zircon-type holmium vanadate by r2SCAN+rVV10 => m*_DOS,e 1.19 mₑ, m*_DOS,h 6.06 mₑ, minimum energy separation to the next conduction band for states near the CBM 0.61 eV, smallest principal value of the conduction-band effective mass tensor 0.98 mₑ, largest principal value of the conduction-band effective mass tensor 1.36 mₑ, abs(Ec↑ − Ec↓) 0.00 eV
14H-carborundum by DFT-r2SCAN => m*_DOS,e 1.15 mₑ, m*_DOS,h 2.35 mₑ, minimum energy separation to the next conduction band for states near the CBM 0.09 eV, smallest principal value of the conduction-band effective mass tensor 0.34 mₑ, abs(Ec↑ − Ec↓) 0.00 eV, interband spacing to the next-higher band at the electron band edge 0.11 eV [expt.: SiC (α, P63mc): electron mass = 0.6 m_e (averaged effective mass)]